formula; system; method; remark; stable charge state q at E_F = E_V (amorphous In2O3) [e]; q(E_F = E_CBM), a-In2O3 [e]
O_i near the a-HfO2/a-In2O3 interface; defect bonded to 1 Hf and 2 In at q = +2 and to 2 Hf and 2 In at q = -2, located in amorphous In2O3 1.0 Å from interface 1; HSE; "one site in one model; shallow levels aren't counted; the defect moves or rebonds away from this site; its depth differs with its charge"; 2; -2